{"formula": "SrZnSbF", "sg": "P4/nmm", "xc": "r²SCAN", "mean Bader basin volume (Sr) [Å³]": 18.3, "mean Bader basin volume (Zn) [Å³]": 16.4, "mean Bader basin volume (Sb) [Å³]": 38.0, "mean Bader basin volume (F) [Å³]": 14.8}
{"formula": "MnPd2Ag", "sg": "I4/mmm", "xc": "r²SCAN", "net moment [μB per atom]": 0.0}
{"formula": "Sr2CaBiP", "sg": "P4/mmm", "xc": "r2SCAN+rVV10", "elastic constant (C11) [GPa]": 94.5, "elastic constant (C12) [GPa]": 4.6, "elastic constant (C13) [GPa]": 7.3, "elastic constant (C33) [GPa]": 98.4, "elastic constant (C44) [GPa]": 19.5, "elastic constant (C66) [GPa]": 16.5}
{"formula": "Ba2SrTaO6", "sg": "P21/c", "xc": "r²SCAN", "nearest neighbours (Ta–O) [Å]": 1.99, "nearest neighbours (Sr–O) [Å]": 2.44, "nearest neighbours (Ba–O) [Å]": 2.68}
{"formula": "MoPt2Ge3", "sg": "Pmc21", "xc": "r²SCAN", "resistivity times mean free path along worst axis [×10⁻¹⁶ Ω m²]": 47.9}
{"formula": "Mg3Ta6O11", "sg": "P-3m1", "xc": "r2SCAN shifted to the HSE06 gap", "refractive index at 589 nm (across c)": 2.75, "refractive index at 589 nm (along c)": 2.73}
{"formula": "PbZnF6", "sg": "R-3", "xc": "r²SCAN", "gap slope with pressure [meV/GPa]": 23.0, "theoretical gap slope with log volume [eV]": -0.51, "theoretical least direct gap slope with log volume [eV]": -0.51, "hydrostatic bulk modulus [GPa]": 22.4}
{"formula": "CrH2", "sg": "I4/mmm", "xc": "r²SCAN", "field gradient Vzz (Cr) [×10²¹ V/m²]": 3.69, "field gradient's asymmetry (Cr)": 0.00, "quadrupole coupling size (Cr) [MHz]": 13.4, "highest NQR line (Cr) [MHz]": 6.69, "field gradient Vzz (H) [×10²¹ V/m²]": -0.04}